Simulation summary

crystal & symmetry & method & result \\
\hline
rhombohedral Rb4LiPa3S8 & R-3m, no. 166 & r2SCAN+rVV10 & principal component of the electric field gradient at the lithium site 0.02 ×10²¹ V/m² \\
Al$_{6}$Zn$_{2}$Ni & P-62m, no. 189 & r²SCAN & principal component of the electric field gradient at the nickel site 2.10 ×10²¹ V/m²; asymmetry parameter η of the Ni EFG tensor 0.00; magnitude of e²qQ/h at the Ni site 8.22 MHz; position of the highest-frequency peak in the nickel NQR spectrum 4.11 MHz; principal component of the electric field gradient at the zinc site 4.77 ×10²¹ V/m²; asymmetry parameter η of the Zn EFG tensor 0.00 \\
tetragonal CsCaIBr2 & I4/mcm, no. 140 & r2SCAN+rVV10 & principal component of the electric field gradient at the cesium site -1.93 ×10²¹ V/m²; asymmetry parameter η of the Cs EFG tensor 0.00; magnitude of e²qQ/h at the Cs site 0.160 MHz; position of the highest-frequency peak in the cesium NQR spectrum 0.034 MHz; principal component of the electric field gradient at the calcium site 1.45 ×10²¹ V/m²; asymmetry parameter η of the Ca EFG tensor 0.00 \\
C$_{4}$H$_{16}$B$_{2}$N$_{2}$ & P-1, no. 2 & r2SCAN+rVV10 & principal component of the electric field gradient at the boron site -1.72 ×10²¹ V/m²; asymmetry parameter η of the B EFG tensor 0.55; magnitude of e²qQ/h at the B site 1.69 MHz; position of the highest-frequency peak in the boron NQR spectrum 0.885 MHz; principal component of the electric field gradient at the nitrogen site -6.01 ×10²¹ V/m²; asymmetry parameter η of the N EFG tensor 0.62 \\
Ru$_{2}$Ca$_{2}$Ge$_{2}$C & C2/m, no. 12 & r²SCAN & principal component of the electric field gradient at the carbon site -3.47 ×10²¹ V/m²; asymmetry parameter η of the C EFG tensor 0.43 \\
C$_{21}$H$_{17}$NO & Pc, no. 7 & r2SCAN+rVV10 & principal component of the electric field gradient at the oxygen site -14.9 ×10²¹ V/m²; asymmetry parameter η of the O EFG tensor 0.30; magnitude of e²qQ/h at the O site 9.21 MHz; position of the highest-frequency peak in the oxygen NQR spectrum 2.72 MHz; principal component of the electric field gradient at the nitrogen site -8.78 ×10²¹ V/m²; asymmetry parameter η of the N EFG tensor 0.16 \\
RaSrY4O8 & Pmc21 & r²SCAN & principal component of the electric field gradient at the radium site -29.8 ×10²¹ V/m²; asymmetry parameter η of the Ra EFG tensor 0.75; principal component of the electric field gradient at the strontium site 2.93 ×10²¹ V/m²; asymmetry parameter η of the Sr EFG tensor 0.47; magnitude of e²qQ/h at the Sr site 21.6 MHz; position of the highest-frequency peak in the strontium NQR spectrum 3.54 MHz \\
MgB$_{2}$O$_{4}$ & C2/c, no. 15 & r²SCAN & principal component of the electric field gradient at the magnesium site -1.35 ×10²¹ V/m²; asymmetry parameter η of the Mg EFG tensor 0.06; magnitude of e²qQ/h at the Mg site 6.48 MHz; position of the highest-frequency peak in the magnesium NQR spectrum 1.94 MHz; principal component of the electric field gradient at the boron site -0.55 ×10²¹ V/m²; asymmetry parameter η of the B EFG tensor 0.54 \\